Simulation summary

| formula | space group | case | theory | remark | result |
|---|---|---|---|---|---|
| MgZnSe2 | P1 | Al substituting for Zn (site 2 of 3), 1 in 6 | DFT-HSE06 | - | calculated largest energy gap near the Fermi level 2.610 eV; calculated electronic gap between occupied and empty levels 0.000 eV |
| Pd2In3 | P-3m1 | Be substituting for Pd, 1 in 18 | DFT-r2SCAN | - | average DOS within approximately ±0.4 eV of the Fermi level 0.246 states/eV per atom |
| Y4TaN5 | I4, no. 79 | - | DFT-HSE06 | doubtful: it includes the strain energy of another functional's geometry | E_f -1.66 eV atom⁻¹ |
| Hf2Ta2C3 | R3m | - | BEEF-vdW | - | average DOS within approximately ±0.2 eV of the Fermi level 0.357 states/eV per atom |
| LiAlSe2 | I-42d, no. 122 | - | DFT-r2SCAN | - | V/N 23.2 Å³/atom |
| AlSbSe4 | C2/m, no. 12 | Sb_Se× (next to 1 Al and 2 Sb), 36-atom cell | rVV10 | - | average DOS within approximately ±0.4 eV of the Fermi level 0.365 states/eV per atom |
| IrCo2 | C2/m | (100) surface, 8.9 Å film | DFT-r2SCAN | - | ⟨dNN⟩ 2.423 Å; slab thickness between the outermost nuclei 7.840 Å; minimum distance between any two atoms 2.307 Å |
| TiSnSe4 | P2/c, no. 13 | free-standing 2D crystal, 1 layer | PBEsol+DMFT | - | max. long-lived d moment (PM state) 0.000 μB; instantaneous d-shell moment (maximum over sites) 1.443 μB |
| Ti2PdCu2Zn2 | R-3m, no. 166 | (10-11) slab, 3.6 Å film | DFT-PBEsol | - | ⟨dNN⟩ 2.473 Å; slab thickness between the outermost nuclei 2.951 Å; minimum distance between any two atoms 2.427 Å |
| Ta5W3 | Im-3m, no. 229 | - | DFT-PBEsol | - | E_f -0.06 eV atom⁻¹ |
| Ba4SiCl4 | C2/m | (110) surface, 13.2 Å film | r²SCAN+D3(BJ)-ATM | - | calculated energy band gap 0.85 eV |
| InSb5Te9 | Cm, no. 8 | free-standing 2D crystal, 1 layer | HISS | - | calculated energy band gap 0.87 eV |
| Ca2Pd2Si | Fdd2, no. 43 | Si_Pd×, 30-atom cell | DFT-r2SCAN | - | average DOS within approximately ±0.4 eV of the Fermi level 0.353 states/eV per atom |
| MnNi6Zn | P4/mmm, no. 123 | - | DFT-r2SCAN | - | average DOS within approximately ±0.4 eV of the Fermi level 0.701 states/eV per atom; spin polarization around the Fermi energy -42.86 %; maximum site-projected spin moment 3.565 μB |
| ordered SrAg2Sn0.5Ge1.5 | C222, no. 21 | Pb_Ag (site 1 of 3), 1 in 12 | v2-sregTM | - | average DOS within approximately ±0.4 eV of the Fermi level 0.370 states/eV per atom |
| Ta4Nb | I4/m | - | DFT-HSE06 | - | average DOS within approximately ±0.2 eV of the Fermi level 1.093 states/eV per atom |